Crystal & Space group & Theory & Formation energy [eV per atom] & lab value \\
\hline
cubic Mg₂PtCd & Fm3̄m & GGA-PBE & -0.49 & - \\
tetragonal Ta₄NiBe & P4/mcc & r²SCAN & -0.21 & - \\
rhombohedral Mg₂Ni₃Ge & R3̄m & r²SCAN & -0.35 & - \\
trigonal PtB₈O₆ & P3̄ & r²SCAN & -1.36 & - \\
cubic PdBe₅ & F4̄3m & r2SCAN+rVV10 & -0.31 & - \\
NaBeF3 & R3 & r2SCAN+rVV10 & -3.29 & - \\
LiMnB4 & P6/mmm & GGA-PBE & -0.21 & - \\
LiNbO3-type magnesium metastannate & - & r²SCAN & -2.31 & - \\
KBiO2 & C2/c & r²SCAN & -1.50 & - \\
monoclinic iodine pentoxide & P2₁/c & r2SCAN+D4 & -0.27 & formation enthalpy = -158.07 kJ/mol (298 K) \\
triclinic Hg₂SCN & P1̄ & r2SCAN+D4 & 0.22 & - \\
orthorhombic SnGeSe₃ & Cmc2₁ & r2SCAN+rVV10 & -0.30 & - \\
tetragonal RbCrF₃ perovskite & I4/mcm & r2SCAN+rVV10 & -2.92 & - \\
Y2H2Se & P-3m1 & r²SCAN & -1.33 & - \\
cubic CaCd₃ & Pm3̄m & GGA-PBEsol & -0.23 & CaCd3 (phase not stated): formation enthalpy = -126 kJ/mol \\
rhombohedral LaCd₂SbO₆ & R3 & HSE & -1.86 & - \\
hexagonal MnRuP & P6̄2m & r²SCAN & -0.66 & - \\
CuAl5Se8 & F-43m & r²SCAN & -0.91 & - \\
hexagonal DyZrB₄ & P6/mmm & r²SCAN & -0.87 & - \\
KSeCN & Pbcm & r2SCAN+rVV10 & -0.42 & - \\
tetragonal platinum(II) sulfide & - & HSE & -0.62 & formation enthalpy = -83.1 kJ/mol (cooperite (B17), 298 K) \\
Pb(HCO2)2 & P21212 & r²SCAN & -1.03 & - \\
RbBiTi2O6 & Pm & LDA & -2.74 & - \\
monoclinic silver antimony selenide & C2/c & r²SCAN & -0.24 & AgSbSe2 (Fm-3m): formation enthalpy = -91 kJ/mol (298 K, EMF) \\